With PBEsol, we obtain for Au2Sc (I4/mmm) a ρ(300 K) of 9.6 μΩ·cm.
Calculations on ordered Mg0.5Zn0.5Se (P3m1) (+1% biaxial strain parallel to (0001)) with LDA yield a harmonic average of the effective mass of holes over crystal directions of 0.379 m_e.
With PBEsol, we obtain for NaAsCO (R3m) a volume per atom of 30.1 Å³ per atom.
Calculations on calcium hexafluoroplumbate (Fm-3m) with GW (G0W0@PBE) yield a calculated smallest direct gap of 7.009 eV.
With r2SCAN, we obtain for B4 zinc oxide (+2.25% biaxial strain parallel to (0001)) a harmonic average of the effective mass of holes over crystal directions of 0.554 m_e, a strain energy per atom of 8.197 meV/atom and a half-trace of the in-plane stress tensor (compression negative) of 4.879 GPa. In experiments on unstrained ZnO (P63mc), the hole mass is 0.59 m_e (overall value).
Calculations on CdK4P2 (R-3m) with r2SCAN yield a calculated smallest direct gap of 1.258 eV.
With PBE, we obtain for delafossite CuYO2 (R-3m) a volume per atom of 15.6 Å³ per atom.
Calculations on ZrSiC2 (P3m1) with PBE (remark: doubtful) yield an average electron effective mass of 0.23 m_e.
Calculations on B2 CuPd with PBE yield an avg. Fermi velocity vF of 3.729 10⁵ m/s, a polycrystalline shear modulus in the Voigt-Reuss-Hill approximation of 45.70 GPa, an aggregate Young's modulus Y (VRH) of 124.8 GPa, an elastic stiffness c11 of 175.5 GPa, an elastic stiffness c12 of 143.2 GPa and an elastic stiffness c44 of 88.62 GPa.
Calculations on MoW2Ta (F-43m) with r2SCAN yield a ρ(300 K) of 4.6 μΩ·cm.
With PET-MAD-S 1.6 (machine-learned potential), we obtain for B1 hafnium carbide (+3% [001]/[110] shear strain) (remark: without LO-TO splitting) a maximum zone-center phonon frequency (no LO-TO splitting) of 420 1/cm.
With PBEsol, we obtain for magnesium tin nitride (R-3m) a mean long-wavelength refractive index of 2.581 and a ne − no of -0.202.